DFT results

| compound | space group | system | method | remark | result |
|---|---|---|---|---|---|
| ZrSiO4 | I41/amd | P on Si's site next to interstitial H, charge -2, atom: P with 1 H at 1.38 Å, 3 O at 1.66 to 1.81 Å and 1 Si at 2.48 Å, part of the defect | r2SCAN ΔSCF | such values missed their lab check, which had only other elements | ΔE<sub>B</sub>(P 2p) relative to P_Si (q = +1) -4.21 eV; initial-state term of ΔE<sub>B</sub>(P 2p) (reference: P on the Si site, defect charge +1) -3.53 eV; core-hole screening contribution to the P 2p binding-energy shift with respect to substitutional P_Si with charge +1 -0.68 eV |
| zinc-blende GaP | - | H interstitial defect next to substitutional Cd on the Ga site (H<sub>i</sub>–Cd<sub>Ga</sub>), charge 0, atom: P with 3 Ga at 2.33 to 2.34 Å and 1 Cd at 2.44 Å, 2.4 Å from the defect | PBEsol ΔSCF on r2SCAN geometries | such values missed their lab check, which had only other elements; one k-point can split like atoms by about 0.3 eV | P 2p core-level shift (CLS) referenced to the ideal bulk crystal -0.28 eV |